DFT results

Within r²SCAN+rVV10, one W atom on free-standing graphene with a divacancy whose 4 rim atoms are replaced by N (where it lands) (remark: the spin state depends on the k-mesh) is found to have a local magnetic moment on the W atom from Hirshfeld partitioning of 2.02 μ_B and a net spin moment of 2 μ_B.